With r²SCAN-D4//ωB97X-D3(BJ), we obtain for the gas-phase dissociative electron attachment e⁻ + Rh(CO)(CNMe) → Rh(CO) + CNMe⁻ (as loosely held pieces) (CNMe: methyl isocyanide) (remark: not checked against measurements) a 0 K thermochemical limit for the reaction of 2.07 eV.